Computed values

HfCp2Me2 adsorbed on bare β-Mo2N(001) (molecularly adsorbed at 0.69 per nm²) was studied in vdW-DF2 (remark: partly dissociated, with a bond stretched by over 18%; the surface is metastable, as it has a lower form), where its d_min(Hf_ads-Mo_surf) equals 2.97 Å.